With HSE06, we obtain for Bi2Zn3Te6 (P31m, trigonal) a calculated least direct gap of 1.85 eV. Calculations on Ag2ReO4 (I-42m, tetragonal) with r2SCAN yield a calculated least direct gap of 2.84 eV. With HSEsol, we obtain for LiYBr2 (P6_3/mmc, hexagonal) a calculated least direct gap of 1.08 eV, a density of 4.84 g/cm³ and an energy above competing phases of 155 meV/atom. With r2SCAN, we obtain for SrP2O6 (C2, monoclinic) a calculated least direct gap of 6.26 eV.